First-principles data

| Formula | Space group | System | Functional | Remark | Result |
|---|---|---|---|---|---|
| TiTaAlC | #164 | - | r2SCAN | - | density 7.90 g/cm³; energy above competing phases 30 meV/atom; cohesive energy 6.66 eV/atom; states at Fermi level 0.24 per eV per atom |
| Sm₂As₄O₉ | #2 | Zr substitutional on As (Zr_As) | the study of a defect in HSE06 (with r²SCAN's lattice and size correction) | 4f levels left out | defect's donor level by HSE06, below the conduction-band bottom 1.41 eV; defect's acceptor level by HSE06, above the valence-band top 3.25 eV; defect's deepest level by HSE06, from the nearer band edge 1.41 eV |
| ZrSiO₄ | #141 | - | r²SCAN+rVV10 | - | density-of-states mass of the electrons 10.82 mₑ; density-of-states mass of the holes 3.41 mₑ; electrons' least distance to the next band, among the states near their edge 0.00 eV; electron mass in the lightest direction 2.36 mₑ; electron mass in the heaviest direction 11.04 mₑ; distance from the electrons' edge to the other spin's 0.00 eV |
| Sc₁₅OsMo₈O₄₈ | #42 | - | r2SCAN | - | density 4.76 g/cm³; energy above competing phases 57 meV/atom; cohesive energy 6.42 eV/atom |
| CuV(PO₄)₂ | #11 | - | r²SCAN+U+rVV10 | - | shear modulus 45 GPa; Young's modulus 111 GPa |
| Ba₃ZnGe₂ | #62 | - | r²SCAN+rVV10 | - | bulk modulus 28 GPa |
| Fe₄CoAl₂ | #166 | (112̄0) surface | r2SCAN | - | surface energy 2.2 J/m² |
| CuIn₂AsS₂ | #119 | - | HSE06 | - | volume 24 Å³ per atom |
| Ru2Pt3 | R-3m | - | r2SCAN | - | net moment 0.0 μB per atom |
| YRh₃As₂ | #12 | - | r2SCAN | - | shear modulus 68 GPa; Young's modulus 181 GPa |
| BaLa₂ZnS₅ | #140 | - | G0W0 from r²SCAN (with r²SCAN's spin-orbit coupling added) | - | computed least direct gap by G0W0 with spin-orbit coupling 2.63 eV; computed excess of the least direct gap over the band gap by G0W0 with spin-orbit coupling 0.00 eV |
| Ru₂Be₂Al | #139 | - | r2SCAN | the magnetic order is undecided | largest atomic moment 0.15 μB; magnetisation 0.00 T; size of the spin polarisation at Fermi level 0.00 %; lead of parallel spins over the best other order -1 meV per magnetic atom |
| LiLa₂FeO₆ | #148 | start: r²SCAN | DFT (r²SCAN) | - | band gap of the r2SCAN run from which G0W0 starts 1.46 eV |
| Cs24Cr7MoO28 | P1 | - | HSE06 | the magnetic order is undecided | largest atomic moment 2.11 μB; magnetisation 0.03 T; lead of parallel spins over the best other order -24.6 meV per magnetic atom |
| Cu₇Ge | #225 | N in an interstitial position (Nᵢ) | r2SCAN | - | binding energy of one added N atom -2.14 eV; volume that one added N atom takes up 9.9 Å³; change of the cell's net moment with one N atom added 0.00 μB |
| Ag₂ZnSnS₄ | #121 | - | r²SCAN+rVV10 | - | net moment 0.0 μB per atom |
| Ni₅Rh₄ | #139 | - | r2SCAN | - | shear modulus 107 GPa; Young's modulus 277 GPa |
| Ag₈Zn₃Sc₄ZrF₂₈ | #1 | (0 1 0) surface | r2SCAN | may be polar | surface energy 0.5 J/m² |
| Ta₂GeC | #194 | (0001) surface | RPA, on RPBE's structures | - | adsorption energy of CO in the RPA -1.81 eV |
| HfNi3Ge2 | C2/m | - | r2SCAN | the magnetic order is undecided | largest atomic moment 0.22 μB; magnetisation 0.00 T; size of the spin polarisation at Fermi level 0.00 %; lead of parallel spins over the best other order -2 meV per magnetic atom |
| spinel ZnGa2O4 | Fd-3m | - | HSE06 | - | computed band gap 4.4 eV |
| LaIn₄ | #65 | (1 3 1) surface | r2SCAN | - | work function 3.6 eV |
| PrCuGe₂ | #63 | (1 3 1) surface | r²SCAN+rVV10 | - | surface energy 1.1 J/m² |
| NaBaIrH₆ | #216 | - | r2SCAN | - | bulk modulus 36 GPa |